formula  system  functional  remark  conduction band minimum minus the (+1/-1) transition level from the lowest formation energy over sites in each charge state (only the hydride included for -1) [eV]  (+1/-1) charge transition level below the conduction band minimum, between the most stable site of each charge state [eV]
interstitial H in a-InGaZnO4 cooled at a rate of 3 K ps⁻¹  168-atom sample no. 5  HSE06 (relaxed in HSE06)  a learned potential made the glass; not checked against measurements; the RPA puts such levels lower in energy  -0.71  -0.61